Calculated properties

## Cs4AcO4 (space group C2/m, no. 12)
r²SCAN+rVV10 results
mean Bader basin volume (Cs): 35.0 Å³
mean Bader basin volume (Ac): 22.4 Å³
mean Bader basin volume (O): 17.3 Å³

## Na4Sc3AlS8 (space group R-3m, no. 166)
r²SCAN results
mean Bader basin volume (Na): 9.0 Å³
mean Bader basin volume (Sc): 10.0 Å³
mean Bader basin volume (Al): 5.1 Å³
mean Bader basin volume (S): 30.3 Å³

## Fe14IrGa (space group Cmmm, no. 65)
r²SCAN results
mean Bader basin volume (Fe): 11.6 Å³
mean Bader basin volume (Ir): 18.5 Å³
mean Bader basin volume (Ga): 12.9 Å³

## Pd8Zn2Se (space group Immm)
r²SCAN results
mean Bader basin volume (Pd): 16.3 Å³
mean Bader basin volume (Zn): 11.4 Å³
mean Bader basin volume (Se): 15.0 Å³

## LaMg2MnH8 (space group P-3m1, no. 164)
r²SCAN results
mean Bader basin volume (La): 20.8 Å³
mean Bader basin volume (Mg): 5.5 Å³
mean Bader basin volume (Mn): 11.6 Å³
mean Bader basin volume (H): 8.4 Å³

## orthorhombic Y3Ge5
r²SCAN results
mean Bader basin volume (Y): 16.2 Å³
mean Bader basin volume (Ge): 24.7 Å³

## MgCr2Pd9 (space group P4/mmm, no. 123)
r²SCAN results
mean Bader basin volume (Mg): 5.4 Å³
mean Bader basin volume (Cr): 10.7 Å³
mean Bader basin volume (Pd): 16.9 Å³

## BaSrMgSb2 (space group Cmc21)
r²SCAN+rVV10 results
mean Bader basin volume (Ba): 31.9 Å³
mean Bader basin volume (Sr): 20.7 Å³
mean Bader basin volume (Mg): 8.4 Å³
mean Bader basin volume (Sb): 57.9 Å³